Calculated properties

| Formula | Space group | Case | Method | Remark | Result |
|---|---|---|---|---|---|
| NbIn3S6 | Imm2, No. 44 | compare: mixture | BEEF-vdW | - | formation energy calculated with the BEEF-vdW functional -0.698 eV/atom; BEEF-vdW ensemble standard deviation of the formation energy 0.088 eV/atom; ensemble error estimate for the energy with respect to the mixture of competing phases 18 meV per atom; fraction of the ensemble in which it is lower in energy than the mixture of competing phases 29 % |
| Al3CoFe | I4mm, No. 107 | compare: mixture | BEEF-vdW | - | formation energy calculated with the BEEF-vdW functional -0.405 eV/atom; BEEF-vdW ensemble standard deviation of the formation energy 0.056 eV/atom; ensemble error estimate for the energy with respect to the mixture of competing phases 5 meV per atom; fraction of the ensemble in which it is lower in energy than the mixture of competing phases 0.00 % |
| Ga2NbTiHf2 | P-4m2, No. 115 | compare: mixture | BEEF-vdW | - | formation energy calculated with the BEEF-vdW functional -0.359 eV/atom; BEEF-vdW ensemble standard deviation of the formation energy 0.076 eV/atom; ensemble error estimate for the energy with respect to the mixture of competing phases 23 meV per atom; fraction of the ensemble in which it is lower in energy than the mixture of competing phases 5 % |
| YW4B | Pmmn | compare: mixture | BEEF-vdW | - | formation energy calculated with the BEEF-vdW functional -0.126 eV/atom; BEEF-vdW ensemble standard deviation of the formation energy 0.020 eV/atom; ensemble error estimate for the energy with respect to the mixture of competing phases 6 meV per atom; fraction of the ensemble in which it is lower in energy than the mixture of competing phases 0.00 % |
| Rb2KI2 | P4/nmm | compare: mixture | BEEF-vdW | relaxed again to a volume 9% larger than its try's | formation energy calculated with the BEEF-vdW functional -1.234 eV/atom; BEEF-vdW ensemble standard deviation of the formation energy 0.083 eV/atom; ensemble error estimate for the energy with respect to the mixture of competing phases 6 meV per atom; fraction of the ensemble in which it is lower in energy than the mixture of competing phases 0.00 % |
| Sn3O5 | P21/c, No. 14 | compare: mixture | BEEF-vdW | relaxed again to a volume 9% larger than its try's | formation energy calculated with the BEEF-vdW functional -1.558 eV/atom; BEEF-vdW ensemble standard deviation of the formation energy 0.176 eV/atom; ensemble error estimate for the energy with respect to the mixture of competing phases 17 meV per atom; fraction of the ensemble in which it is lower in energy than the mixture of competing phases 95 % |
| WMo2O7 | P-1 | compare: mixture | BEEF-vdW | - | formation energy calculated with the BEEF-vdW functional -1.963 eV/atom; BEEF-vdW ensemble standard deviation of the formation energy 0.277 eV/atom; ensemble error estimate for the energy with respect to the mixture of competing phases 7 meV per atom; fraction of the ensemble in which it is lower in energy than the mixture of competing phases 0.00 % |
| Fe9Sn | P-1 | compare: elements | BEEF-vdW | - | formation energy calculated with the BEEF-vdW functional 0.016 eV/atom; BEEF-vdW ensemble standard deviation of the formation energy 0.050 eV/atom |
| YBaGe2 | Cmcm, No. 63 | compare: mixture | BEEF-vdW | - | formation energy calculated with the BEEF-vdW functional -0.692 eV/atom; BEEF-vdW ensemble standard deviation of the formation energy 0.112 eV/atom; ensemble error estimate for the energy with respect to the mixture of competing phases 22 meV per atom; fraction of the ensemble in which it is lower in energy than the mixture of competing phases 1 % |
| Cs4SiBr3 | I-43m, No. 217 | compare: mixture | BEEF-vdW | - | formation energy calculated with the BEEF-vdW functional -1.406 eV/atom; BEEF-vdW ensemble standard deviation of the formation energy 0.120 eV/atom; ensemble error estimate for the energy with respect to the mixture of competing phases 23 meV per atom; fraction of the ensemble in which it is lower in energy than the mixture of competing phases 29 % |
| VIr2O7 | Cc, No. 9 | compare: mixture | BEEF-vdW | - | formation energy calculated with the BEEF-vdW functional -1.225 eV/atom; BEEF-vdW ensemble standard deviation of the formation energy 0.261 eV/atom; ensemble error estimate for the energy with respect to the mixture of competing phases 29 meV per atom; fraction of the ensemble in which it is lower in energy than the mixture of competing phases 5 % |
| Pt2LiH6 | Fm-3m, No. 225 | compare: mixture | BEEF-vdW | - | formation energy calculated with the BEEF-vdW functional -0.083 eV/atom; BEEF-vdW ensemble standard deviation of the formation energy 0.100 eV/atom; ensemble error estimate for the energy with respect to the mixture of competing phases 66 meV per atom; fraction of the ensemble in which it is lower in energy than the mixture of competing phases 12 % |
| La5PbSi2O | I4/mcm | compare: elements | BEEF-vdW | - | formation energy calculated with the BEEF-vdW functional -1.168 eV/atom; BEEF-vdW ensemble standard deviation of the formation energy 0.101 eV/atom |
| Al4SiC4 | P63mc, No. 186 | compare: mixture | BEEF-vdW | - | formation energy calculated with the BEEF-vdW functional 0.010 eV/atom; BEEF-vdW ensemble standard deviation of the formation energy 0.200 eV/atom; ensemble error estimate for the energy with respect to the mixture of competing phases 5 meV per atom; fraction of the ensemble in which it is lower in energy than the mixture of competing phases 0.00 % |